Calculated properties

[HSE06] Ag2PbSnCl6 [R3]: E_form = -0.92 eV atom⁻¹
[LAK] CsYLuBr7 [Amm2, orthorhombic] (remark: doubtful: it includes the strain energy of another functional's geometry): E_form = -2.23 eV atom⁻¹